Within r2SCAN with HSE06 band edges, a nitrogen monovacancy in chalcopyrite BeGeN2 (in equilibrium with the competing phases the host would decompose into) is found to have an E_f(q = +3, E_F = E_VBM) of -0.22 eV, an E_f(q = +2, E_F = E_VBM) of -0.28 eV, an E_f(q = +1, E_F = E_VBM) of -0.30 eV, an E_f(q = 0, E_F = E_VBM) of 2.83 eV, an E_f(q = -1, E_F = E_VBM) of 6.66 eV and an E_f(q = -2, E_F = E_VBM) of 11.81 eV.
A silicon-on-vanadium substitution in scheelite-type scandium orthovanadate in I4_1/a, No. 88 was studied in r2SCAN with HSE06 band edges, where its luminescence band width at 300 K for capture of an electron by the defect with charge 0 equals 0.65 eV.